Compound & Method & Remark & Result \\
\hline
β-Ga2O3/β-Al0.75In0.25GaO3 on β-Al0.75In0.25GaO3(−201) & a dielectric-dependent hybrid with spin–orbit coupling & - & conduction band offset ΔEc (positive if lower in the first layer) 0.546 eV; calculated band gap Eg of the first layer 5.04 eV; calculated band gap Eg of the second layer 5.52 eV \\
P-62m Pt2Ge(10-10) on C2/m MgV2O6(001) & r2SCAN+rVV10 & this method failed a lab check: work of separation & interface separation energy 0.643 J/m^2 \\
MgPd (110) covered by In (110), coincidence cell 4 & r2SCAN+rVV10 & - & interface separation energy 1.70 J/m^2; minimum distance across the interface d_min 2.72 angstrom; work function difference (film minus the substrate) -0.137 eV \\
PbTi₃O₇ (001) covered by AuSn₄ (001) & r2SCAN+rVV10 & - & minimum distance across the interface d_min 2.12 angstrom; interface dipole potential 1.10 eV \\
Ag (001)/Ti-terminated Ti₂AlN (0001) (211 MAX type) interface & r2SCAN+rVV10 & - & work of interfacial separation per unit area 3.17 J/m^2; W_adh (upper limit 2 × metal surface energy) 2.59 J/m^2; equilibrium contact angle 0 degrees; interfacial distance 2.30 angstrom \\
AlAs (110) covered by FeNi₃ (110) & r2SCAN+rVV10 & - & minimum distance across the interface d_min 2.25 angstrom; interface dipole potential -0.227 eV \\
Pm-3m ScAl3(100) on Fd-3m LaRh2(100) & r2SCAN+rVV10 & - & interface separation energy 3.68 J/m^2; minimum distance across the interface d_min 2.38 angstrom; work function difference (film minus the substrate) 0.411 eV \\
CaMgC₂O₆ (101̄1) covered by Re (0001) & r2SCAN+rVV10 & - & minimum distance across the interface d_min 2.21 angstrom; interface dipole potential 2.05 eV \\
Cu on Ga₂AsSb (110) & r2SCAN with HSE06 band edges & this method failed a lab check: a barrier's change between two contacts on one III–V crystal; this method failed a lab check: a barrier's change between two nitrides or other such compounds on Si or Ge & electron injection barrier 0.133 eV; hole injection barrier 0.279 eV \\
Si₃Ge (112) [diamond structure (110)]/RuSb₂ (110) junction & r2SCAN+rVV10 with HSE06 band edges & - & valence band offset ΔEv (positive if lower in the substrate) 0.268 eV; conduction band offset ΔEc (positive if lower in the substrate) 0.571 eV \\
Im-3m Na(100) on P63mc MoN(10-10) & r2SCAN+rVV10 & - & interface separation energy 1.11 J/m^2; minimum distance across the interface d_min 2.37 angstrom; work function difference (film minus the substrate) -1.74 eV \\
Amm2 BaTiO3(010) on F-43m CuBr(110) & r2SCAN+rVV10 with HSE06 band edges & - & valence band offset ΔEv (positive if lower in the substrate) -2.33 eV; conduction band offset ΔEc (positive if lower in the substrate) -0.997 eV \\